HSE06 on r2SCAN geometries run on amorphous oxide of Ga and Zn in the atomic ratio 2:1, Ga atom (bonded to 4 O; 3.79 Å from the defect) at an O vacancy (charge +2; the missing O was bonded to 2 Ga and 1 Zn; nearest metals Zn at 2.2 Å, Ga at 2.7 Å, Ga at 3.3 Å, Ga at 3.5 Å and Zn at 3.5 Å) (remark: such values missed their lab check; a learned potential made the glass) finished: ⁷¹Ga quadrupole coupling constant (C_Q) = 23.1 MHz
HSE06 on r2SCAN geometries run on amorphous Ga-Zn oxide (Ga:Zn = 5:1), Ga atom (bonded to 4 O at 1.82 to 1.88 Å), defect-free, quenched sample 4 (remark: such values missed their lab check; a learned potential made the glass) finished: ⁷¹Ga quadrupole coupling constant (C_Q) = 14.5 MHz
LAK on r2SCAN geometries run on amorphous oxide of In and Ga in the atomic ratio 1:5, Ga atom (bonded to 4 O; to 5 O without the defect; 2.78 Å from the defect) at interstitial H (charge -1; as a hydroxyl; nearest metals Ga at 2.6 Å, In at 2.7 Å, Ga at 2.8 Å, Ga at 2.9 Å and Ga at 3.2 Å) (remark: such values missed their lab check; a learned potential made the glass; metals trap two of the electrons, and in HSE06 such forms are almost never as stable as charge +1; includes a lasting rearrangement of the glass) finished: ⁷¹Ga quadrupole coupling constant (C_Q) = 26.3 MHz